Calculated properties

(101)-oriented α-cristobalite SiO2 with 2.4 O–TMS and 2.4 OH surface groups per 100 Å², band of the antisymmetric C-H stretch of CH3 bonded to Si (4 modes per cell) at the reacting site before the step O-H* + SiMe3(NMe2) → O-SiMe3* + HNMe2, 1.6 nm² per periodic cell by r2SCAN+rVV10 (remark: such values missed their lab check in r2SCAN+rVV10; one of several forms of this termination) -> ω_harm (lowest mode of the band) 3079 1/cm, highest harmonic frequency in the band 3121 1/cm, harmonic wavenumber for polarization perpendicular to the surface 3086 1/cm, harmonic wavenumber for an electric field parallel to the surface 3112 1/cm
Al(acac) adsorbed on Al-terminated Ni2Al3(10-11), acac: acetylacetonate by rev-vdW-DF2 (remark: this method missed its lab check) -> formation energy w.r.t. Al(s) + CH4(g) + H2O(g) + H2(g) 2.35 eV
α-aluminum oxide (R-3c, no. 167), defect pair of a Cu interstitial and Al-site Ca, charge -1, spin 1/2, about C3 symmetry, nucleus: O with 3 Al at 1.78 to 1.85 Å and 1 Ca at 2.47 Å, 1.78 Å from the atom with the most spin, mean of 3 alike by PBEsol on HSE06 geometries (remark: this charge is never the stable one) -> Fermi contact hyperfine coupling a_iso of ¹⁷O -40.1 MHz, anisotropic ¹⁷O hyperfine coupling constant b (A∥ = a + 2b) -2.50 MHz, eQV_zz/h at the ¹⁷O nucleus 2.72 MHz, net spin within the atom's Voronoi cell 0.020 electrons
bixbyite scandia, defect pair of a vacant Sc site and Sc-site Zr, lowest-energy structure on the migration pathway by r2SCAN meta-GGA (remark: a rival form or path lies close; not checked against measurements) -> relaxation volume in charge state -2 with the Fermi level at the valence band maximum 8.8 Å³, defect relaxation volume in charge state -2 at E_F = E_CBM 6.1 Å³